{"formula": "SrSc₂Zr₂Sb₂S", "sg": "#139", "xc": "DFT-r2SCAN", "calculated band gap [eV]": 0.00}
{"formula": "SrSc₂Te₄", "sg": "#62", "xc": "r²SCAN+rVV10", "volume [Å³/atom]": 30.6}
{"formula": "AgMg₃Pd(PO₄)₃", "sg": "#15", "xc": "r²SCAN+rVV10", "calculated minimum vertical gap between the valence and conduction bands [eV]": 1.34}
{"formula": "Sc₄Zr₇Pb₂B₂₀", "sg": "#187", "xc": "DFT-r2SCAN", "total magnetic moment per atom [μB per atom]": 0.00}